DFT results

Al$_3$BN$_2$Sb$_2$ in P3m1
functional: HISS
remark: without LO-TO splitting
ω$_{max}$(Γ): 1029 cm-1

KNbS$_2$ in P$\bar{6}$m2
functional: PBEsol
remark: without LO-TO splitting
ω$_{max}$(Γ): 413 cm-1

CoPtF$_6$ in R$\bar{3}$, at 3 GPa
functional: SevenNet-0 (machine-learned potential)
remark: without LO-TO splitting
ω$_{max}$(Γ): 538 cm-1

Pb$_4$GeSn$_3$ in Cm
functional: LDA
remark: without LO-TO splitting
ω$_{max}$(Γ): 192 cm-1

Cu$_2$ZnSiSe$_2$Te$_2$ in Fmm2, +2% uniaxial strain along [001]
functional: PET-OMAD-S (machine-learned potential)
remark: without LO-TO splitting
ω$_{max}$(Γ): 364 cm-1

Ba$_3$SrAg$_4$Se$_6$ in Cm, -1.5% biaxial strain in the (100) plane, other dimensions held
functional: HSE06
remark: without LO-TO splitting
ω$_{max}$(Γ): 179 cm-1

K2AgSb in Cmcm, -1.5% uniaxial strain along [100]
functional: PBEsol
remark: without LO-TO splitting
ω$_{max}$(Γ): 197 cm-1

Rb$_2$CsKAg$_4$S$_4$ in C2/m, +2% biaxial strain in the (100) plane, other dimensions held
functional: r2SCAN
remark: without LO-TO splitting
ω$_{max}$(Γ): 247 cm-1

ZrNi$_2$Si$_2$ in I4/mmm, -1.5% biaxial strain in the (110) plane
functional: PBEsol
remark: without LO-TO splitting
ω$_{max}$(Γ): 519 cm-1

ScZrRuCo in P4mm, +2.4% biaxial strain in the (100) plane
functional: r2SCAN
remark: without LO-TO splitting
ω$_{max}$(Γ): 287 cm-1

CdHg$_4$Se$_2$Te$_3$ in R3m
functional: GAM
remark: without LO-TO splitting
ω$_{max}$(Γ): 142 cm-1

CsNaPH in P3m1, at 1 GPa
functional: r2SCAN
remark: without LO-TO splitting
ω$_{max}$(Γ): 2252 cm-1

WF$_3$ in C2/m, +0.8% biaxial strain in the (001) plane
functional: r2SCAN+rVV10
remark: without LO-TO splitting
ω$_{max}$(Γ): 601 cm-1

NaRb2N in C2
functional: PBEsol
remark: without LO-TO splitting
ω$_{max}$(Γ): 381 cm-1

LaYInAl in F$\bar{4}$3m
functional: PBEsol
remark: without LO-TO splitting
ω$_{max}$(Γ): 209 cm-1

AgCu in P6$_3$/mmc
functional: r2SCAN
remark: without LO-TO splitting
ω$_{max}$(Γ): 272 cm-1